Calculated properties

compound	symmetry	theory	result
TaIBr3	Immm	r2SCAN+rVV10	magnitude of e²qQ/h at the I site 713 MHz; maximum iodine nuclear quadrupole resonance (NQR) frequency 208 MHz
CaBaTe2	R-3m	r2SCAN+rVV10	magnitude of e²qQ/h at the Ca site 0.345 MHz; maximum calcium nuclear quadrupole resonance (NQR) frequency 0.074 MHz; main component V_zz of the EFG tensor at Te -0.84 ×10²¹ V/m²; EFG asymmetry (Te) 0.00
Sc2Pd2Zn	Immm	r2SCAN meta-GGA	magnitude of e²qQ/h at the Pd site 230 MHz; maximum palladium nuclear quadrupole resonance (NQR) frequency 67.2 MHz; main component V_zz of the EFG tensor at Zn 8.37 ×10²¹ V/m²; EFG asymmetry (Zn) 0.67; magnitude of e²qQ/h at the Zn site 24.7 MHz; maximum zinc nuclear quadrupole resonance (NQR) frequency 6.90 MHz
Cr2AsP	Pmmn	r2SCAN meta-GGA	magnitude of e²qQ/h at the As site 16.4 MHz; maximum arsenic nuclear quadrupole resonance (NQR) frequency 8.23 MHz; main component V_zz of the EFG tensor at P -0.19 ×10²¹ V/m²; EFG asymmetry (P) 0.06